Simulation summary

orthorhombic CaBr$_2$, -1.2% equibiaxial strain in (100) by PBEsol => hole conductivity effective mass (directional harmonic mean) 0.933 mₑ, ΔE vs. the undeformed cell 1.047 meV/atom, average in-plane stress (σ$_{xx}$ + σ$_{yy}$)/2 (tensile > 0) -0.396 GPa
Al2O3 [Pna21], +1.5% shear strain between [001] and [010] by PBE (remark: doubtful) => hole conductivity effective mass (directional harmonic mean) 6.223 mₑ
ZrSiC$_2$ [R3m, #160] by LDA => hole conductivity effective mass (directional harmonic mean) 0.750 mₑ
rock-salt LiCl [Fm-3m], +2% biaxial strain in the (001) plane by WC (remark: doubtful) => hole conductivity effective mass (directional harmonic mean) 1.113 mₑ
ZrMgO$_3$ [P4mm, #99] by optB88-vdW (remark: doubtful) => hole conductivity effective mass (directional harmonic mean) 1.562 mₑ
YScGa2O6 [P-3m1], +3% biaxial strain in the (10-10) plane by PBEsol => hole conductivity effective mass (directional harmonic mean) 1.181 mₑ, ΔE vs. the undeformed cell 16.30 meV/atom, average in-plane stress (σ$_{xx}$ + σ$_{yy}$)/2 (tensile > 0) 7.542 GPa
Cd5S3Se2 [R3m], +1% biaxial strain in the (0001) plane by PBEsol => hole conductivity effective mass (directional harmonic mean) 0.213 mₑ, ΔE vs. the undeformed cell 1.251 meV/atom, average in-plane stress (σ$_{xx}$ + σ$_{yy}$)/2 (tensile > 0) 0.925 GPa
In2ClI [Amm2], +3.6% biaxial strain in the (001) plane by rVV10 (remark: doubtful) => hole conductivity effective mass (directional harmonic mean) 0.384 mₑ
vacancy-ordered double perovskite PbCs$_2$Cl$_6$ by r²SCAN (remark: doubtful) => hole conductivity effective mass (directional harmonic mean) 1.757 mₑ
Zn$_5$Mg$_3$O$_8$ [Pm, #6], [001] axis strained uniaxially by +1% by PBEsol => hole conductivity effective mass (directional harmonic mean) 0.791 mₑ, ΔE vs. the undeformed cell 0.366 meV/atom, tension-positive uniaxial stress 1.137 GPa
ZnSiO$_3$ [Ibam, #72], [010] axis strained uniaxially by +1% by GLLB-SC => hole conductivity effective mass (directional harmonic mean) 1.787 mₑ
beta-quartz GeO$_2$ [P6$_2$22, #180], external pressure of 8 GPa by PBE (remark: doubtful) => hole conductivity effective mass (directional harmonic mean) 2.627 mₑ
GaIn$_3$O$_6$ [R3, #146], strained +4.5% in shear between [11$\bar{2}$0] and [0001] by LDA (remark: doubtful) => hole conductivity effective mass (directional harmonic mean) 1.573 mₑ
ZnMgO$_2$ [Cm, #8], external pressure of 6 GPa by PBEsol => hole conductivity effective mass (directional harmonic mean) 0.843 mₑ
Na2Li2SSe [R3m] by r²SCAN (remark: doubtful) => hole conductivity effective mass (directional harmonic mean) 0.864 mₑ
TiSiO4 [F-43m] by PBEsol (remark: doubtful) => hole conductivity effective mass (directional harmonic mean) 1.631 mₑ
MoSe2, sheet, +1.2% uniaxial strain in its plane, at right angles to a shortest lattice vector by LDA => hole conductivity effective mass (directional harmonic mean) 0.623 mₑ, ΔE vs. the undeformed cell 1.559 meV/atom, uniaxial stress (tension positive) 1.348 N/m
SnZrSr$_2$O$_6$ [I4/m, #87] by r²SCAN (remark: doubtful) => hole conductivity effective mass (directional harmonic mean) 2.381 mₑ
WTeO6 [P4mm] by PBEsol (remark: doubtful) => hole conductivity effective mass (directional harmonic mean) 1.639 mₑ
Ga$_2$YN$_3$ [Immm, #71] by PBEsol (remark: doubtful) => hole conductivity effective mass (directional harmonic mean) 0.292 mₑ
A-type Y$_2$O$_3$, -0.5% equibiaxial strain in (0001) by PBE => hole conductivity effective mass (directional harmonic mean) 0.907 mₑ, ΔE vs. the undeformed cell 0.605 meV/atom, average in-plane stress (σ$_{xx}$ + σ$_{yy}$)/2 (tensile > 0) -1.420 GPa
Ga$_2$In$_3$P$_5$ [R3m, #160], -4.5% equibiaxial strain in (0001) by PBEsol => hole conductivity effective mass (directional harmonic mean) 0.181 mₑ, ΔE vs. the undeformed cell 48.22 meV/atom, average in-plane stress (σ$_{xx}$ + σ$_{yy}$)/2 (tensile > 0) -7.757 GPa
Y$_2$GeSiO$_7$ [Cm, #8] by LDA (remark: doubtful) => hole conductivity effective mass (directional harmonic mean) 2.705 mₑ
B1 ZnO, (001) in-plane biaxial strain of +1.6%, no out-of-plane cell relaxation by WC => hole conductivity effective mass (directional harmonic mean) 0.765 mₑ; vs lab value: unstrained ZnO (P63mc): hole mass = 0.59 m_e (overall value)